Calculated properties

Compound, Symmetry, Case, Functional, Result
matlockite-type TbOCl (100) surface, -, 5.8 Å film, HSE, ionization energy 6.5 eV
kesterite-type Cu2ZnGeS4, -, "Cr_Ge, 1 in 4", GGA-PBEsol, net spin moment of the cell 1.998 μB; largest spin moment on one atom 2.070 μB
Y3Co2, P-3m1, "(0001) surface, 11.6 Å film", GGA-PBEsol, density of states within about 0.2 eV of the Fermi level 0.733 states/eV per atom
TaIr2Cu (100) surface, No. 139, 4.0 Å film, r²SCAN, mean distance to the nearest neighbour 2.609 Å; distance between the film's outermost nuclei 2.230 Å; shortest distance between two atoms 2.588 Å